{"compound": "bare Pt(111)", "system": "surface Pt atom (bonded to 9 Pt, and to O of the adsorbate; 0.1 Å above the adsorbate-free surface's top heavy atom; one of 3 alike) beside adsorbed atomic O, coverage 0.94 per nm²", "method": "r²SCAN+rVV10", "minimum Pt–Pt bond length [Å]": 2.71, "max. Pt-Pt bond distance [Å]": 2.97, "bond length between surface Pt and adsorbate O [Å]": 2.03}